Calculated properties

Task: estimate the PET-OMat-S (machine-learned potential) result for CuAuIn (space group Imma).
Answer: bulk modulus B_0 81 GPa

Q: What does PBEsol give for Ag1 Cu3 Fr2 Rb2 Te4 (space group Cm, monoclinic)?
A: The bulk modulus B_0 is 31 GPa.

Q: What does PET-OMAD-S (machine-learned potential) give for CdO (space group Pm-3n)?
A: The bulk modulus B_0 is 84 GPa.
Experiment gives CdO (Fm-3m) a bulk modulus of 140 GPa.

Task: estimate the LDA result for Ba2 Cd1 F2 Se2 (space group P-4m2, tetragonal).
Answer: bulk modulus B_0 58 GPa

Q: What does MACE-MPA-0 (machine-learned potential) give for Ir1 Ti1 (space group Cmmm, orthorhombic)?
A: The bulk modulus B_0 is 218 GPa.

Task: estimate the MACE-MPA-0 (machine-learned potential) result for Ag1 Al2 Y1 Zn1 (space group I4mm, tetragonal).
Answer: bulk modulus B_0 85 GPa

Task: estimate the PET-MAD-S 1.6 (machine-learned potential) result for Cs2InP (space group Amm2).
Answer: bulk modulus B_0 18 GPa

Q: What does PET-MAD-S 1.6 (machine-learned potential) give for Bi1 H6 Li1 (space group P312, trigonal)?
A: The bulk modulus B_0 is 20 GPa.

Task: estimate the HSE06 result for Fe1 Ga5 La1 (space group P4/mmm, tetragonal) (remark: not the ground state; doubtful).
Answer: bulk modulus B_0 87 GPa

Q: What does r2SCAN give for zinc-blende CdTe (space group F-43m)?
A: The bulk modulus B_0 is 41 GPa.
Measurements on it find a bulk modulus of 42 GPa (cubic ZnS type, mean cation polyhedral modulus, equals crystal's by symmetry).

Q: What does PBEsol give for Ni2 Pt7 (space group P-31m, trigonal)?
A: The bulk modulus B_0 is 270 GPa.

Task: estimate the PET-MAD-S 1.6 (machine-learned potential) result for In1 Ru1 Zr2 (space group P4/mmm, tetragonal).
Answer: bulk modulus B_0 99 GPa

Task: estimate the HSE06 result for Al1 Au1 In2 O6 (space group P-1, triclinic).
Answer: bulk modulus B_0 179 GPa

Task: estimate the PET-OMat-S (machine-learned potential) result for MgCu2SiS4 (space group I-42m).
Answer: bulk modulus B_0 76 GPa

Q: What does HSE06 give for Au1 Bi1 O2 (space group C2/m, monoclinic)?
A: The bulk modulus B_0 is 45 GPa.

Task: estimate the PBEsol result for Cr1 Nb1 Ru1 Ta1 (space group P4mm, tetragonal).
Answer: bulk modulus B_0 252 GPa